La16TiCu15Sb32 (I-42m) by r2SCAN+rVV10 -> bulk modulus 72 GPa
Td-NbIrTe4 by r2SCAN+rVV10 -> volume 26.7 Å³/atom